Mo1 Ta3 Zn8 (P3m1) was studied in DFT-r2SCAN, where its states at the Fermi level per eV per atom of its element (Ta 5d) equals 0.74, its states at the Fermi level per eV per atom of its element (Mo 4d) equals 0.85 and its states at the Fermi level per eV per atom of its element (Zn 3d) equals 0.017.